DFT results

When a (112̄0)-oriented surface of Sn₂Pb₃Si₃ in P3m1 (6.6 Å film) is calculated with DFT (PBE), the mean distance to the closest neighbouring atom is 2.692 angstrom, the vertical distance between the film's topmost and bottommost nuclei is 5.344 angstrom and the minimum distance between any two atoms is 2.390 angstrom. When a (101̄0)-oriented surface of Co₂NiSi₆ in P3̄m1 (9.8 Å film) is calculated with DFT (PBEsol), the mean distance to the closest neighbouring atom is 2.276 angstrom, the vertical distance between the film's topmost and bottommost nuclei is 8.613 angstrom and the minimum distance between any two atoms is 2.249 angstrom. We ran PET-OMat-S (machine-learned potential) on a sheet of ZrTiTe4 in P2/m (1 layer) (remark: doubtful: it includes the strain energy of another functional's geometry) and found that its enthalpy of formation is -0.78 eV atom⁻¹. We ran PBE0@PBE on a (0001)-oriented surface of Al₂S₃ in R3̄c (5.4 Å film) and found that its theoretical band-gap energy is 3.65 eV. Experiment gives bulk Al2S3 (wurtzite) a band gap of 4.1 eV (298 K).